Computed values

When PbCuO2 (Imma, no. 74) is calculated with r²SCAN+rVV10, the maximal altermagnetic spin-splitting energy is 0.22 eV, the average altermagnetic spin splitting is 0.040 eV and the stabilization energy of the best altermagnetic state over the best non-altermagnetic state is 14.2 meV per magnetic atom.
When K2NaAlF6 (Fm-3m) is calculated with a fit to the RPA's screening (on r²SCAN's bands), the range-separation parameter is 1.51 Å⁻¹.
We ran r²SCAN on LiRhB (Fddd, no. 70) and found that its net spin moment is 0.00 μ_B/atom.
We ran r²SCAN+rVV10 on layered perovskite RbLaTa2O7 and found that its bulk modulus B is 92 GPa.
When LiMn3O2(BO3) (Pm, no. 6) is calculated with r²SCAN+U, the theoretical minimum direct band gap is 2.22 eV.
We ran r²SCAN on Mn2Rh5AlB2 (P4/mbm) and found that its E_form is -0.67 eV/atom.
We ran r²SCAN on orthorhombic Ni3Sn2 and found that its density is 9.25 g/cm3, its ΔE vs. competing phases is -28 meV atom⁻¹, its cohesive energy (E_coh) is 4.31 eV/atom and its density of states at the Fermi level is 0.58 per eV per atom.
When Hf2Ir6B (P4/mmm, no. 123) is calculated with r²SCAN, the atomic volume is 14.5 A^3/atom.
We ran r²SCAN on LiMgPdH6 (F-43m, no. 216) and found that its density is 3.37 g/cm3, its ΔE vs. competing phases is 124 meV atom⁻¹, its cohesive energy (E_coh) is 2.52 eV/atom and its density of states at the Fermi level is 0.17 per eV per atom.
When Cs2KBiF6 (I4/m) is calculated with r²SCAN+rVV10, the modulus of elasticity in shear is 9 GPa and the elastic modulus is 26 GPa.
We ran HSE on NaTaCl6 (P312, no. 149) and found that its theoretical minimum direct band gap is 4.05 eV.
When ordered BSe0.5S0.5 (R-3m, no. 166) is calculated with r²SCAN+rVV10, the density is 3.67 g/cm3, the ΔE vs. competing phases is 39 meV atom⁻¹ and the cohesive energy (E_coh) is 4.90 eV/atom.